According to r2SCAN, RuFeP (Pnma, no. 62) has a maximum ρλ over the transport axes of 34.9 ×10⁻¹⁶ Ω m².

According to r2SCAN, IrCoMn$_6$ (Amm2, no. 38) has a maximum ρλ over the transport axes of 38.6 ×10⁻¹⁶ Ω m² and a spin polarisation of the current of 33 %.

At the r2SCAN level, GaCuMg (Imma, no. 74) shows a maximum ρλ over the transport axes of 15.9 ×10⁻¹⁶ Ω m².

According to r2SCAN, W$_2$Nb$_3$B$_6$ (Cmmm, no. 65) has a maximum ρλ over the transport axes of 14.9 ×10⁻¹⁶ Ω m².

According to r2SCAN, Cr$_8$WTa$_3$ (P3m1, no. 156) has a maximum ρλ over the transport axes of 13.9 ×10⁻¹⁶ Ω m².

At the r2SCAN level, Zn$_2$MnCr (Pm, no. 6) shows a maximum ρλ over the transport axes of 26.7 ×10⁻¹⁶ Ω m².

According to r2SCAN, Ru2TiAl (P4/mmm) has a maximum ρλ over the transport axes of 11.6 ×10⁻¹⁶ Ω m².

According to r2SCAN, Fe$_{14}$MnGe (Cmmm, no. 65) has a maximum ρλ over the transport axes of 15.6 ×10⁻¹⁶ Ω m² and a spin polarisation of the current of 47 %.

According to r2SCAN, Pt$_5$NiFe$_4$ (P4/mmm, no. 123) has a maximum ρλ over the transport axes of 16.5 ×10⁻¹⁶ Ω m² and a spin polarisation of the current of 47 %.

According to r2SCAN, Mg3CuAl3Si2 (P-62m) has a maximum ρλ over the transport axes of 18.4 ×10⁻¹⁶ Ω m².

At the r2SCAN level, Pd$_2$MnTi (I4/mmm, no. 139) shows a maximum ρλ over the transport axes of 39.6 ×10⁻¹⁶ Ω m².

At the r²SCAN+rVV10 level, Bi$_2$SnIn$_2$Ba (Pmc2$_1$, no. 26) shows a maximum ρλ over the transport axes of 54.2 ×10⁻¹⁶ Ω m².

At the r2SCAN level, ordered MgIn$_{2.5}$Ga$_{0.5}$ (Cmcm, no. 63) shows a maximum ρλ over the transport axes of 12.8 ×10⁻¹⁶ Ω m².

According to r2SCAN, GaCuNi$_2$ (P4/mmm, no. 123) has a maximum ρλ over the transport axes of 21.2 ×10⁻¹⁶ Ω m².

At the r2SCAN level, Zn$_4$Ag$_3$Pd (Pmna, no. 53) shows a maximum ρλ over the transport axes of 12.9 ×10⁻¹⁶ Ω m².

At the r2SCAN level, AlIr$_5$Mg$_2$P$_2$ (P4/mbm, no. 127) shows a maximum ρλ over the transport axes of 40.5 ×10⁻¹⁶ Ω m².

According to r2SCAN, Al$_2$Cu$_2$Sr (I4/mmm, no. 139) has a maximum ρλ over the transport axes of 16.4 ×10⁻¹⁶ Ω m².

According to r2SCAN, Ru$_2$CoTa$_3$ (Cmmm, no. 65) has a maximum ρλ over the transport axes of 23.6 ×10⁻¹⁶ Ω m².

According to r2SCAN, SnPt$_9$Hf$_2$ (P4/mmm, no. 123) has a maximum ρλ over the transport axes of 80.0 ×10⁻¹⁶ Ω m².

According to r²SCAN+rVV10, SrInSnBi (Pmmm) has a maximum ρλ over the transport axes of 17.8 ×10⁻¹⁶ Ω m².

At the r2SCAN level, InPt$_6$Ta (P4/mmm, no. 123) shows a maximum ρλ over the transport axes of 69.9 ×10⁻¹⁶ Ω m².

At the r2SCAN level, Cr$_4$LaN$_4$ (I4/m, no. 87) shows a maximum ρλ over the transport axes of 286 ×10⁻¹⁶ Ω m².

According to r2SCAN, In$_4$AuPtBa$_2$ (Amm2, no. 38) has a maximum ρλ over the transport axes of 26.2 ×10⁻¹⁶ Ω m².

According to r²SCAN+rVV10, La2PdPtSb2 (P3m1) has a maximum ρλ over the transport axes of 295 ×10⁻¹⁶ Ω m².